Simulation summary

| Compound | Case | Functional | Remark | d_min(N_ads-Zr_surf) [Å] | d_min(N_ads-O_surf) [Å] |
|---|---|---|---|---|---|
| atomic N adsorbed on bare monoclinic ZrO2(-111) | coverage 0.75 per nm² | r²SCAN+rVV10 | a bond of the surface opens | 2.10 | 1.29 |